Compound, Symmetry, Case, Theory, Remark, Isotropic ²⁹Si hyperfine coupling a [MHz], Axial ²⁹Si hyperfine coupling b (A∥ = a + 2b) [MHz]
diamond cubic silicon, #227, "complex formed by a lattice vacancy and substitutional Al (VSi–AlSi), charge -1, spin 1, about D3d symmetry, nucleus: Si with 4 Si at 2.34 to 2.36 Å, 2.35 Å from the atom with the most spin, mean of 12 alike", PBEsol on HSE06 geometries, the ground state is unsure; the isotropic part lacks core polarization, -3.08, -1.25
4H-silicon carbide, -, "W on the Si site (WSi), 4H polytype, charge +1, spin 1/2, on the quasi-cubic site of Si, about Cs symmetry, nucleus: Si with 4 C at 1.87 to 1.91 Å, 3.06 Å from the atom with the most spin, mean of 2 alike", DD-PBE0 on HSE06 geometries, the isotropic part lacks core polarization, -17.1, -0.88